Simulation summary

r2SCAN predicts that Sn substituting for Ga, with H added, near the a-SiO₂/a-InGaZnO₄ interface (within non-crystalline InGaZnO₄, 2.6 Å from interface no. 1) (remark: one site in one model; not checked against measurements) has a binding energy (positive if bound) relative to interstitial H 6.0 Å into the amorphous InGaZnO4 (Fermi level at the VBM of amorphous InGaZnO4) of -0.34 eV, a binding energy (positive if bound) relative to interstitial H 6.0 Å into the amorphous InGaZnO4 (Fermi level at mid-gap of amorphous InGaZnO4) of -0.34 eV and a binding energy (positive if bound) relative to interstitial H 6.0 Å into the amorphous InGaZnO4 (Fermi level at the CBM of amorphous InGaZnO4) of -0.34 eV.